Calculated properties

NH2/NH-terminated amorphous Si3N4 (4.3 NH2/nm², 4.3 NH/nm²), reaction NH2* + imidazole → N2C3H3* + NH3, 1.16 nm² cell, gas at 10 Pa | transition-state theory on r2SCAN+rVV10 (remark: this method missed its lab check on sticking probabilities; its edge-sharing tetrahedra may be unusually reactive; one patch of a glass that a learned potential made; other bonds change too; the slab has a lower form; with estimated vibrations) | Arrhenius activation energy of the reaction from the adsorbed state at 250 °C: 1.70 eV | log10 of the pre-exponential factor for the reaction from the adsorbed state in s⁻¹ at 250 °C: 12.3 | log k (base 10, k in s⁻¹) for the surface reaction from the adsorbed state at 250 °C: -4.0 | log10 of the rate constant of the reverse reaction in s⁻¹ at 250 °C: 0.1 | log10 of the probability of reaction per gas-surface collision at 250 °C: -13.0
clean Ru(0001), reaction Si(nBu)(OH)3 → C4H11O3Si* + H* (by O-H scission; Si(nBu)(OH)3 = butyltrihydroxysilane), 1.01 nm² cell, gas at 10 Pa | transition-state theory on r2SCAN+rVV10 (remark: this method missed its lab check on sticking probabilities; with estimated vibrations) | Arrhenius activation energy of the reaction from the adsorbed state at 250 °C: 0.26 eV | log10 of the pre-exponential factor for the reaction from the adsorbed state in s⁻¹ at 250 °C: 12.8 | log k (base 10, k in s⁻¹) for the surface reaction from the adsorbed state at 250 °C: 10.3 | log10 of the rate constant of the reverse reaction in s⁻¹ at 250 °C: 2.8 | log10 of the probability of reaction per gas-surface collision at 250 °C: 0.0
clean W(110), reaction [C2H5O]* + MoCl5 → Cl* + [C2H5O]MoCl4 at a full inhibitor layer of ethanol (bound by EtOH → C2H5O* + ½ H2; 6.7 per nm²), 1.48 nm² cell, gas at 10 Pa | transition-state theory on r2SCAN+rVV10 (remark: not checked against measurements; a lower path may exist; each molecule is taken to wait as the bound ion; from a constrained structure, not a true saddle; the adsorbed precursor is ionized, so this holds only at about one per cell; with estimated vibrations) | Arrhenius activation energy of the reaction from the adsorbed state at 400 °C: 1.24 eV | log10 of the pre-exponential factor for the reaction from the adsorbed state in s⁻¹ at 400 °C: 11.4 | log k (base 10, k in s⁻¹) for the surface reaction from the adsorbed state at 400 °C: 2.1
amorphous SiO2 with 4.1 OH per nm², carrying the product of Ru(chd)(CO)3 → Ru(chd)(CO)2* + CO, reaction Ru(chd)(CO)2* + H2 → Ru(chd)(CO)2(H2) (which leaves the surface), 1.45 nm² cell, gas at 10 Pa | transition-state theory on r2SCAN+rVV10 (remark: not checked against measurements; a higher saddle may lie on the way; one patch of a glass that a learned potential made; the precursor's own reaction is doubtful; the slab has a lower form) | Arrhenius activation energy of the reaction from the adsorbed state at 250 °C: 0.19 eV | log10 of the pre-exponential factor for the reaction from the adsorbed state in s⁻¹ at 250 °C: 11.6 | log k (base 10, k in s⁻¹) for the surface reaction from the adsorbed state at 250 °C: 9.8 | log10 of the rate constant of the reverse reaction in s⁻¹ at 250 °C: 9.9 | log10 of the probability of reaction per gas-surface collision at 250 °C: -3.0
amorphous HfO2 with 6.7 OH per nm², reaction OH* + BuNH2 → C4H10N* + H2O (BuNH2 = butylamine), 1.19 nm² cell, gas at 10 Pa | transition-state theory on HSE06-D3(BJ)//r2SCAN+rVV10 (remark: r2SCAN+rVV10 missed its lab check on sticking probabilities; one patch of a glass that a learned potential made) | Arrhenius activation energy of the reaction from the adsorbed state at 250 °C: 1.16 eV | log k (base 10, k in s⁻¹) for the surface reaction from the adsorbed state at 250 °C: 1.6 | log10 of the rate constant of the reverse reaction in s⁻¹ at 250 °C: 11.2 | log10 of the probability of reaction per gas-surface collision at 250 °C: -4.8
clean Cu(111), reaction Hf(NMe2)4 → Hf(NMe2)3* + NMe2* (Hf(NMe2)4 = tetrakis(dimethylamido)hafnium) at a full inhibitor layer of benzotriazole (bound by benzotriazole → C6H4N3* + ½ H2; 4.7 per nm²), 1.48 nm² cell, gas at 10 Pa | transition-state theory on r2SCAN+rVV10 (remark: not checked against measurements; a surface atom is drawn up, over an unknown barrier; from a constrained structure, not a true saddle; with estimated vibrations) | Arrhenius activation energy of the reaction from the adsorbed state at 250 °C: 3.76 eV | log10 of the pre-exponential factor for the reaction from the adsorbed state in s⁻¹ at 250 °C: 9.9 | log k (base 10, k in s⁻¹) for the surface reaction from the adsorbed state at 250 °C: -26.3 | log10 of the probability of reaction per gas-surface collision at 250 °C: -39.7
bare TiN(100) surface, reaction Ru(EtCp)2 → C14H17Ru* + H* (by C-H scission, on the surface's metal atoms; Ru(EtCp)2 = bis(ethylcyclopentadienyl)ruthenium) at a full inhibitor layer of bis(dimethylamino)dimethylsilane (bound by SiMe2(NMe2)2 → SiC4H12N* + C2H6N*; 1.1 per nm²), 1.78 nm² cell, gas at 10 Pa | transition-state theory on optB88-vdW//r2SCAN+rVV10 (remark: not checked against measurements; from a constrained structure, not a true saddle; with estimated vibrations) | Arrhenius activation energy of the reaction from the adsorbed state at 250 °C: 1.52 eV | log k (base 10, k in s⁻¹) for the surface reaction from the adsorbed state at 250 °C: -1.1 | log10 of the probability of reaction per gas-surface collision at 250 °C: -11.7
amorphous Al2O3 surface with an OH density of 7.2 nm⁻², reaction O-H* + Si2H6 → O-SiH3* + SiH4, 1.11 nm² cell, gas at 10 Pa | transition-state theory on optB88-vdW//r2SCAN+rVV10 (remark: r2SCAN+rVV10 missed its lab check on sticking probabilities; includes a surface proton's move; one patch of a glass that a learned potential made; other bonds change too; the slab has a lower form) | Arrhenius activation energy of the reaction from the adsorbed state at 250 °C: 0.99 eV | log k (base 10, k in s⁻¹) for the surface reaction from the adsorbed state at 250 °C: 2.1
hydroxylated monoclinic ZrO2(-111), with 4.5 bridging OH per nm², reaction C6H6N* + H2O → aniline + OH* at a full inhibitor layer of aniline (bound by aniline + OH* → C6H6N* + H2O; 2.3 per nm²), 1.33 nm² cell, gas at 10 Pa | transition-state theory on ωB97M-V//r2SCAN+rVV10 (remark: r2SCAN+rVV10 missed its lab check on layers' densities and losses) | Arrhenius activation energy of the reaction from the adsorbed state at 250 °C: 0.33 eV | log k (base 10, k in s⁻¹) for the surface reaction from the adsorbed state at 250 °C: 9.7 | log10 of the rate constant of the reverse reaction in s⁻¹ at 250 °C: 8.7 | Arrhenius activation energy of the gaseous product's desorption step, 250 °C: 1.24 eV | decadic logarithm of the rate constant for release of the gaseous product from the surface in s⁻¹ at 250 °C: 6.5 | log10 of the probability of reaction per gas-surface collision at 250 °C: -0.7